amorphous gallium-zinc oxide (1:2 Ga:Zn), O atom (bonded to 1 Ga and 3 Zn; 2.93 Å from the defect) at an O vacancy holding one H (charge +1; as H on metal; the missing O was bonded to 1 Ga and 3 Zn; nearest metals Zn at 1.8 Å, Zn at 1.9 Å, Zn at 2.8 Å, Ga at 3.0 Å and Zn at 3.2 Å); LAK on r2SCAN geometries (remark: such values missed their lab check; a learned potential made the glass; includes a lasting rearrangement of the glass); NQCC C_Q for ¹⁷O: 4.10 MHz
Ge dangling bond backed by two Si and one Ge near the interface of SiO₂ on relaxed Si₀.₇₅Ge₀.₂₅(001), 1.4 Å into the Si0.75Ge0.25 from interface 1, total charge 0, reaction: Ge• + H2O → Ge-OH + H; r2SCAN + harmonic transition-state theory (remark: one path at one site in one model; the released atom ends up bonded, not free; more than one step, with one saddle converged; only H's modes are counted; no tunnelling; not checked against measurements); forward H/D kinetic isotope effect at 125 °C: 6.9; forward H/D kinetic isotope effect at 400 °C: 3.1
AbA–BcB stacking of bilayer MoSSe with its Se-Mo-S sheets in Se-to-Se contact, under a vertical pressure of 4 GPa, sites lettered from the bottom, anions in capitals; optB86b-vdW (remark: not checked against measurements); out-of-plane potential difference (top minus bottom, in vacuum): -77.7 mV; interlayer shear mode of rigid layers: 29.6 cm⁻¹; rigid-layer breathing mode frequency: 51.0 cm⁻¹; valence band splitting at the K point (top two bands): 97 meV; average electrostatic potential at the top-layer atoms relative to the bottom-layer atoms: -71.8 mV
rhombohedral perovskite AlLaO₃, W interstitial (Wᵢ); r2SCAN (remark: this charge state isn't settled); shortest W–O separation, defect charge +1: 2.05 Å; shortest W–O separation, defect charge 0: 2.06 Å